Q: What does r²SCAN + T-matrix and Boltzmann transport give for Zn on C's site in 4H-SiC in P63mc (4H polytype, hexagonal (h) C site, neutral, 2 unpaired electrons, 1e20 defects/cm³, averaged over directions) (remark: this method missed its lab check; leaves out scattering by the defect's spin or reorientation; may not be converged in the phonon mesh)?
A: The relative lowering of the 300 K lattice thermal conductivity is 70 % and the thermal resistivity increment ΔW (300 K) is 5.5 m K/kW.